Crystal  Space group  Case  Theory  Remark  Result
Ni3Pt4Ta2  -  (001)-oriented slab, around 8 Å in thickness, indices relative to the ordered structure's axes, outermost Ni exchanged for Ru  PBEsol  -  electronic DOS in a window of about ±0.2 eV centered on the Fermi energy 1.243 states/eV per atom
NiRuTi2Ge2  #31  (1 0 0) face, film 7.6 angstroms in thickness  PBEsol  -  electronic DOS in a window of about ±0.2 eV centered on the Fermi energy 0.870 states/eV per atom
Ir8V  -  (110)-oriented slab, ≈11-Å-thick layer, film plane {100} in the underlying cubic frame  r2SCAN  -  electronic DOS in a window of about ±0.2 eV centered on the Fermi energy 1.064 states/eV per atom
Al4CoIr5  #123  (1 1 0) face, film 6.3 angstroms in thickness  HISS  -  electronic DOS in a window of about ±0.2 eV centered on the Fermi energy 0.331 states/eV per atom; spin polarization around the Fermi energy -15.56 %; maximum spin magnetic moment on a single atom 2.527 μ_B
Al4Rh3  #166  (0001) face, film 6.7 angstroms in thickness  HSE06  -  electronic DOS in a window of about ±0.2 eV centered on the Fermi energy 0.411 states/eV per atom
NiBaSb  #198  (0 0 1) face, film 13.6 angstroms in thickness  HSEsol  -  electronic DOS in a window of about ±0.2 eV centered on the Fermi energy 0.423 states/eV per atom
Ga4CoRh2La  #166  -  r2SCAN  -  electronic DOS in a window of about ±0.2 eV centered on the Fermi energy 0.389 states/eV per atom
Au4LaBa  #191  (11-20) face, film 9.5 angstroms in thickness  r2SCAN  -  electronic DOS in a window of about ±0.2 eV centered on the Fermi energy 0.512 states/eV per atom
NiPdCo2  #187  (11-20) face, film 6.4 angstroms in thickness  r2SCAN  -  electronic DOS in a window of about ±0.2 eV centered on the Fermi energy 0.837 states/eV per atom; spin polarization around the Fermi energy -60.73 %; maximum spin magnetic moment on a single atom 2.189 μ_B
Al5Ni2RuTi2  #123  (1 1 0) face, film 8.2 angstroms in thickness  HSE06  -  electronic DOS in a window of about ±0.2 eV centered on the Fermi energy 0.425 states/eV per atom
NbPt3Al2  P4/mmm  (101) surface, 13.7 Å film  r2SCAN  -  electronic DOS in a window of about ±0.2 eV centered on the Fermi energy 0.506 states/eV per atom
NbZr3N3  #63  (0 0 1) face, film 6.9 angstroms in thickness  PBEsol  -  electronic DOS in a window of about ±0.2 eV centered on the Fermi energy 0.577 states/eV per atom
Ir3Nb2Mg  #123  (1 1 0) face, film 8.2 angstroms in thickness  rVV10  doubtful  electronic DOS in a window of about ±0.2 eV centered on the Fermi energy 0.697 states/eV per atom
Zr4SiC2P  #187  (11-20) face, film 5.0 angstroms in thickness  r2SCAN  -  electronic DOS in a window of about ±0.2 eV centered on the Fermi energy 0.409 states/eV per atom
LaNi4Ge2  I4/mcm  (101) surface, 13.1 Å film  HSE06  -  electronic DOS in a window of about ±0.2 eV centered on the Fermi energy 0.446 states/eV per atom
Mo2WGe6  #69  (0 1 0) face, film 8.2 angstroms in thickness  PBEsol  -  electronic DOS in a window of about ±0.2 eV centered on the Fermi energy 0.708 states/eV per atom
AlHf  -  (110)-oriented slab, ≈12 Å thick, Hf → Zr substitution at the outermost Hf sites  rev-vdW-DF2  -  electronic DOS in a window of about ±0.2 eV centered on the Fermi energy 0.903 states/eV per atom
Pt3MnSb8  #148  (0001) face, film 7.4 angstroms in thickness  r2SCAN  not the ground state  electronic DOS in a window of about ±0.2 eV centered on the Fermi energy 0.526 states/eV per atom; spin polarization around the Fermi energy -14.38 %; maximum spin magnetic moment on a single atom 3.013 μ_B
WTaCN  #187  (11-20) face, film 4.4 angstroms in thickness  r2SCAN+SOC  -  electronic DOS in a window of about ±0.2 eV centered on the Fermi energy 0.669 states/eV per atom
Sc2Au2Zn3  C2/m  (100) surface, 8.8 Å film  PBEsol  -  electronic DOS in a window of about ±0.2 eV centered on the Fermi energy 0.771 states/eV per atom
MoTi2Mg  -  (110)-oriented slab, with a thickness of about 9 Å, orientation given in the ordered crystal's own axes  r2SCAN  -  electronic DOS in a window of about ±0.2 eV centered on the Fermi energy 1.154 states/eV per atom
CrWTa4  #123  -  HSE06  -  electronic DOS in a window of about ±0.2 eV centered on the Fermi energy 0.851 states/eV per atom
NbCo6Al5  Cmmm  (010) surface, 18.3 Å film  PBEsol  -  electronic DOS in a window of about ±0.2 eV centered on the Fermi energy 0.678 states/eV per atom; maximum spin magnetic moment on a single atom 0.000 μ_B
GaB2As2Sb  #44  (1 0 0) face, film 5.3 angstroms in thickness  LDA  -  electronic DOS in a window of about ±0.2 eV centered on the Fermi energy 0.148 states/eV per atom
linzhiite (FeSi2)  -  (0 0 1) face, film 5.1 angstroms in thickness  HSE06  -  electronic DOS in a window of about ±0.2 eV centered on the Fermi energy 0.366 states/eV per atom
Cu2La2O5  #55  (0 1 0) face, film 5.2 angstroms in thickness  r2SCAN+D3(BJ)  -  electronic DOS in a window of about ±0.2 eV centered on the Fermi energy 0.304 states/eV per atom
Ni4CaSi2  #140  (1 0 1) face, film 7.6 angstroms in thickness  r2SCAN  -  electronic DOS in a window of about ±0.2 eV centered on the Fermi energy 0.573 states/eV per atom
rutile VO2  -  (1 0 0) face, film 9.1 angstroms in thickness  LDA  -  electronic DOS in a window of about ±0.2 eV centered on the Fermi energy 0.514 states/eV per atom; spin polarization around the Fermi energy 73.39 %; maximum spin magnetic moment on a single atom 1.500 μ_B
Ca2PtAu  Amm2  (010) surface, 5.8 Å film  PBEsol  -  electronic DOS in a window of about ±0.2 eV centered on the Fermi energy 0.470 states/eV per atom
Mn4GeS8  F-43m  (001) surface, 13.9 Å film  HSE06  -  electronic DOS in a window of about ±0.2 eV centered on the Fermi energy 0.290 states/eV per atom; spin polarization around the Fermi energy 91.06 %; maximum spin magnetic moment on a single atom 4.068 μ_B
Bi2AuPtBa  #11  -  OFR2  -  electronic DOS in a window of about ±0.2 eV centered on the Fermi energy 0.381 states/eV per atom
Al4Fe5Si  #123  (1 0 1) face, film 5.5 angstroms in thickness  r2SCAN  -  electronic DOS in a window of about ±0.2 eV centered on the Fermi energy 0.528 states/eV per atom; spin polarization around the Fermi energy -31.78 %; maximum spin magnetic moment on a single atom 2.931 μ_B